Computed values

We ran HSE06 on Ba1 O18 Sr5 Zr6 (P6̄m2, hexagonal) (remark: doubtful: the cell and its end members may not have kept one structure) and found that its energy of mixing from BaZrO3 and SrZrO3 in the P63/mmc structure is 0.071 meV/atom.